With PET-OMat-S (machine-learned potential), we obtain for monoclinic Mg₂Sc₂MoWO₈ in C2/m (+1.5% strain along [010], no Poisson relaxation) (remark: not the ground state; doubtful: it relaxed to a cell whose proportions differ from the given one's by over 8%; without LO-TO splitting) an ω_max(Γ) of 577 1/cm.

Calculations on monoclinic Cu₂Al₂SeS₃ in C2 with DFT-HSE06 (remark: without LO-TO splitting) yield an ω_max(Γ) of 438 1/cm.